Task: estimate the DFT-r2SCAN result for lithium aluminium oxide [#194] (P = 8 GPa).
Answer: computed electronic band gap 4.85 eV